{"compound": "titanium disilicide", "space_group": "Fddd", "system": "Al replacing Ti, with a the shortest axis and c the longest", "method": "DFT-PBEsol", "remark": "not checked against measurements", "ΔEf relative to the most stable Al site (Ti-rich limit set by E_f = 0 for a native defect) [eV]": 3.47, "ΔEf relative to the most stable Al site (Si-rich limit set by E_f = 0 for a native defect) [eV]": 0.00, "relative formation energy of Al (most stable site = 0) at chemical potentials midway between the two limits [eV]": 0.83}
{"compound": "NiSi2", "space_group": "Fm-3m", "system": "Al on Si's site", "method": "DFT-PBEsol", "remark": "not checked against measurements; the real crystal may never be dilute in its defects", "ΔEf relative to the most stable Al site (Ni-rich limit set by E_f = 0 for a native defect) [eV]": 0.00, "ΔEf relative to the most stable Al site (Si-rich limit set by E_f = 0 for a native defect) [eV]": 0.00, "relative formation energy of Al (most stable site = 0) at chemical potentials midway between the two limits [eV]": 0.00}
{"compound": "vanadium disilicide", "space_group": "P6_222", "system": "Al replacing vanadium", "method": "DFT-PBEsol", "remark": "not checked against measurements", "ΔEf relative to the most stable Al site (V-rich limit set by E_f = 0 for a native defect) [eV]": 3.68, "ΔEf relative to the most stable Al site (Si-rich limit set by E_f = 0 for a native defect) [eV]": 0.00, "relative formation energy of Al (most stable site = 0) at chemical potentials midway between the two limits [eV]": 1.02}
{"compound": "niobium disilicide", "space_group": "P6_222", "system": "Al replacing Nb", "method": "DFT-r2SCAN", "remark": "not checked against measurements", "ΔEf relative to the most stable Al site (Nb-rich limit set by E_f = 0 for a native defect) [eV]": 5.11, "ΔEf relative to the most stable Al site (Si-rich limit set by E_f = 0 for a native defect) [eV]": 0.00, "relative formation energy of Al (most stable site = 0) at chemical potentials midway between the two limits [eV]": 1.71}
{"compound": "cobalt disilicide", "space_group": "Fm-3m", "system": "Al replacing Co", "method": "DFT-r2SCAN", "remark": "not checked against measurements", "ΔEf relative to the most stable Al site (Co-rich limit set by E_f = 0 for a native defect) [eV]": 1.74, "ΔEf relative to the most stable Al site (Si-rich limit set by E_f = 0 for a native defect) [eV]": 0.33, "relative formation energy of Al (most stable site = 0) at chemical potentials midway between the two limits [eV]": 1.04}
{"compound": "dinickel silicide", "space_group": "Pnma", "system": "Al replacing Ni, the 4c Ni site whose nearest neighbor is Si at 2.29 Å", "method": "DFT-r2SCAN", "remark": "not checked against measurements", "ΔEf relative to the most stable Al site (Ni-rich limit set by E_f = 0 for a native defect) [eV]": 2.82, "ΔEf relative to the most stable Al site (Si-rich limit set by E_f = 0 for a native defect) [eV]": 0.36, "relative formation energy of Al (most stable site = 0) at chemical potentials midway between the two limits [eV]": 1.15}
{"compound": "PtSi", "space_group": "Pnma", "system": "Al on Pt's site", "method": "DFT-r2SCAN", "remark": "not checked against measurements; the crystal distorts easily, so it may depend on the cell", "ΔEf relative to the most stable Al site (Pt-rich limit set by E_f = 0 for a native defect) [eV]": 2.44, "ΔEf relative to the most stable Al site (Si-rich limit set by E_f = 0 for a native defect) [eV]": 1.33, "relative formation energy of Al (most stable site = 0) at chemical potentials midway between the two limits [eV]": 1.88}